Calculated properties

[DFT (PBEsol)] calcium carbide Ca2C3 (C2/m, monoclinic): formation enthalpy = -0.17 eV atom⁻¹